[LDA] BN [P-6m2]: lowest optical phonon at the zone centre (negative if imaginary) = 52.60 cm⁻¹
[PBEsol] Mg4 S1 Se3 [P-43m, No. 215]: lowest optical phonon at the zone centre (negative if imaginary) = 77.06 cm⁻¹
[PET-MAD-S 1.6 (machine-learned potential)] Hg4 S1 Se1 Te2 [Pmm2, No. 25]: lowest optical phonon at the zone centre (negative if imaginary) = -89.75 cm⁻¹
[PBE] Cr1 Li1 Ru2 [Fm-3m, No. 225], under biaxial strain of +1% in the (001) plane, other dimensions fixed: lowest optical phonon at the zone centre (negative if imaginary) = 84.14 cm⁻¹
[PET-OMat-S (machine-learned potential)] Hf3 N5 Zr2 [R-3m, No. 166]: lowest optical phonon at the zone centre (negative if imaginary) = 79.08 cm⁻¹
[PET-OMat-S (machine-learned potential)] Ga4 N3 P1 [Amm2, No. 38]: lowest optical phonon at the zone centre (negative if imaginary) = 99.81 cm⁻¹
[rigid-ion Morse (force field)] Mg4GeSiO8 [P3m1]: lowest optical phonon at the zone centre (negative if imaginary) = 86.54 cm⁻¹
[r²SCAN] In2AlP2Sb [I-4m2]: lowest optical phonon at the zone centre (negative if imaginary) = 48.21 cm⁻¹
[PBEsol] Al2 As1 P1 [R3m, No. 160]: lowest optical phonon at the zone centre (negative if imaginary) = 85.15 cm⁻¹, mean electronic relative permittivity = 8.905, long-wavelength refractive index (mean over directions) = 2.984, birefringence (extraordinary less ordinary index) = -0.002
[PBEsol] Cd4S2SeTe [Pm]: lowest optical phonon at the zone centre (negative if imaginary) = 23.77 cm⁻¹
[PBEsol] Co2 Si2 Zr1 [I4/mmm, No. 139], ε = -2.25% along [110], all other strain components zero: lowest optical phonon at the zone centre (negative if imaginary) = 176.3 cm⁻¹
[PBEsol] Mg1 N1 Sb1 Si1 [P3m1, No. 156], ε = +2% along [0001], all other strain components zero: lowest optical phonon at the zone centre (negative if imaginary) = 113.9 cm⁻¹
[PBE] CoCu2 [P-3m1]: lowest optical phonon at the zone centre (negative if imaginary) = 96.79 cm⁻¹
[PET-MAD-S 1.6+D3(BJ) (machine-learned potential)] As2Te3, sheet, +1.5% uniaxial strain along a shortest lattice vector, other dimensions held: lowest optical phonon at the zone centre (negative if imaginary) = 25.68 cm⁻¹
[MACE-MPA-0 (machine-learned potential)] As4 La1 Mn4 Rb1 [C2/m, No. 12]: lowest optical phonon at the zone centre (negative if imaginary) = 67.09 cm⁻¹
[MACE-MPA-0+D3(BJ) (machine-learned potential)] cubic Ag2O [Pn-3m, No. 224], +1.6% isotropic strain within the (001) plane: lowest optical phonon at the zone centre (negative if imaginary) = 23.17 cm⁻¹
[MACE-MPA-0+D3(BJ) (machine-learned potential)] H1 I1 La2 Se2 [Pmm2, No. 25]: lowest optical phonon at the zone centre (negative if imaginary) = 26.47 cm⁻¹
[PBEsol] wurtzite InSb [P63mc, No. 186], under biaxial strain of -1.5% in the (0001) plane, other dimensions fixed: lowest optical phonon at the zone centre (negative if imaginary) = 27.61 cm⁻¹
[PBEsol] hexagonal close-packed Mg, under biaxial strain of -3.6% in the (11-20) plane, other dimensions fixed: lowest optical phonon at the zone centre (negative if imaginary) = 134.8 cm⁻¹
[PET-OMAD-S (machine-learned potential)] CsLuAg8Sb4 [C2/m]: lowest optical phonon at the zone centre (negative if imaginary) = 33.81 cm⁻¹
[GFN1-xTB (tight binding)] GeSi4C5 [P3m1]: lowest optical phonon at the zone centre (negative if imaginary) = 117.4 cm⁻¹
[PBEsol] ZrGa2-type TiAl2, -3.6% isotropic strain within the (001) plane: lowest optical phonon at the zone centre (negative if imaginary) = 237.8 cm⁻¹
[SevenNet-0 (machine-learned potential)] Hf1 N1 W1 [P31m, No. 157]: lowest optical phonon at the zone centre (negative if imaginary) = 66.82 cm⁻¹
[PBEsol] As1 Li1 Rh2 [Fm-3m, No. 225], at p = 3 GPa: lowest optical phonon at the zone centre (negative if imaginary) = 182.5 cm⁻¹